Computed values

At the optB88-vdW level, Ga2GeO5 (space group Cmcm) shows a theoretical minimum vertical band gap of 2.998 eV.
According to PBEsol0, CdHgZnS3 (space group Pmm2) has a theoretical minimum vertical band gap of 2.161 eV.